[DFT-PBEsol] trigonal Pd1 Ru6 Sn4 (P3m1): average volume per atom = 16.5 Å³/atom